Calculated properties

Task: estimate the r2SCAN result for Y6ScGaN8 in P2/m, no. 10.
Answer: minimum first-shell coordination distance d_min of Sc 2.293 Å and distance from scandium to the furthest atom in its first coordination sphere 2.361 Å

Q: What does r2SCAN give for Sc3GaAl2N6 in Cm, no. 8?
A: The minimum first-shell coordination distance d_min of Sc is 2.031 Å and the distance from scandium to the furthest atom in its first coordination sphere is 2.468 Å.

Q: What does r2SCAN give for Ga2Sc3N5 in C2/m?
A: The minimum first-shell coordination distance d_min of Sc is 2.166 Å and the distance from scandium to the furthest atom in its first coordination sphere is 2.268 Å.

Q: What does HSE06 give for Sn2BiScSe2S3 in Cm, no. 8?
A: The minimum first-shell coordination distance d_min of Sc is 2.525 Å and the distance from scandium to the furthest atom in its first coordination sphere is 2.876 Å.

Task: estimate the r2SCAN result for Sc2GaSb in Cmcm (-3.6% uniaxial strain along [001]) (remark: doubtful: the k-mesh, or the interpolation on it, may be too coarse).
Answer: minimum first-shell coordination distance d_min of Sc 2.849 Å

Q: What does r2SCAN give for Y6ScInN8 in P2/m, no. 10?
A: The minimum first-shell coordination distance d_min of Sc is 2.336 Å and the distance from scandium to the furthest atom in its first coordination sphere is 2.351 Å.

Task: estimate the r2SCAN result for Sc5Ni in C2/m.
Answer: minimum first-shell coordination distance d_min of Sc 2.647 Å and distance from scandium to the furthest atom in its first coordination sphere 3.832 Å

Task: estimate the PBEsol result for ScAuAl in P-62c, no. 190 ((10-10) biaxial strain, ε∥ = +1.6%, ε⊥ = 0) (remark: doubtful: the k-mesh, or the interpolation on it, may be too coarse).
Answer: minimum first-shell coordination distance d_min of Sc 2.864 Å and distance from scandium to the furthest atom in its first coordination sphere 3.211 Å